Compound & System & Functional & Remark & Oxygen K-edge XAS onset (0.25 Mb cross-section threshold) [eV] & Centre of gravity of the oxygen K-edge X-ray absorption spectrum over 528–548 eV [eV] & O K-edge NEXAFS peak position (1st of 3) [eV] & E_peak (O K-edge XAS, 2nd of 3 peaks) [eV] & O K-edge XANES peak position (peak 3 of 3) [eV] \\
\hline
reduced-density amorphous InGaZnO4 (ρ = 5.53 g cm⁻³) & O atom (neighbours Ga at 1.84 Å (which has 4 O), Ga at 1.87 Å (4 O), In at 2.18 Å (6 O)), defect-free, quenched sample 4, 1 eV broadening, energy scale calibrated to ZnO's measured peak & r²SCAN with half a core hole & such values missed their lab check; a learned potential made the glass & 532.64 & 539.01 & 534.3 & 537.0 & 545.5 \\